Computed values

Formula	Space group	Case	Method	Remark	Valence band maximum below the vacuum level [eV]
InSb2S4F	-	Ge substituting for Sb (5-fold site) in a sheet, 1 in 8	HSE06	doubtful	5.94
(11-20)-oriented BiCsSTe surface	R3m	13.0 Å film	HLE17	-	4.97
(100)-oriented Br2Cl2MgRb2 surface	I4/mmm	12.5 Å film	SCAN	-	5.99
HfSeH2	R-3m	sheet, 2 layers	TASK	-	5.88
(100)-oriented GeSc2Te4 surface	I-4m2	8.7 Å film	LDA	-	5.00
(11-20)-oriented CeO6Ti2 surface	P-31m	5.1 Å film	r2SCAN+rVV10	-	7.15
Sb4STe5	Cm	sheet, 1 layer	r2SCAN+D4	doubtful	5.02
CaClSTl	R3m	two-dimensional crystal, 1 layer	LDA	doubtful	7.20
Bi2BrIO2	P4mm	two-dimensional crystal, 1 layer	r2SCAN	doubtful	6.73
Ba2Cu2O3	-	slab model of the (100) surface, about 13 Å thick (on the ordered crystal's own axes), with Ca for the outermost Ba	HISS	-	5.53
Ga4N3P	-	(11-20) film, about 8 Å thick (on the ordered crystal's own axes), with Sb for the outermost P	BEEF-vdW	-	4.94
CuC4N2H4Cl2	-	neutral Cl monovacancy (V_Cl) in a sheet, 26-atom cell	HSE12	doubtful	4.61
LuBiO4	P2/c	(001) surface, 8.1 Å film	vdW-DF2	-	7.59
Hf2S5Te3Zr2	Pm	two-dimensional crystal, 1 layer	SCAN+rVV10	-	5.19
(010)-oriented CdSe3Te2Zn4 surface	Imm2	4.2 Å film	r2SCAN	-	5.31
(11-20)-oriented AlAs2B surface	R3m	9.2 Å film	LDA	-	5.21